Computed values

Formula; Space group; System; Functional; Result
Al2NP; P3m1; -; PBE; lowest optical phonon frequency at Γ (imaginary shown as negative) 146.6 1/cm
AlN; -; (001) surface slab, thickness of about 10 Å, with substitution of the outermost Al by In; PBE0@PBE; conduction band minimum below the vacuum level 1.18 eV